Computed values

With r2SCAN+U, we obtain for Fe11O12 (P-1) an E(trial's own order) − E(lowest order found, collinear or not) of 0.0 meV per magnetic atom, a stabilisation energy of non-collinear magnetic order at fixed crystal structure of 0.0 meV per magnetic atom, a stabilisation energy of non-collinear magnetic order with respect to the lowest-energy collinear order of 0.0 meV per magnetic atom, an energy gain of noncoplanar order over the lowest coplanar or collinear state of 0.0 meV per magnetic atom, a ΔE = E(FM) − E(lowest order, noncollinear included) of 52 meV per magnetic atom and a net magnetization after relaxing the spin orientations of 0.00 T.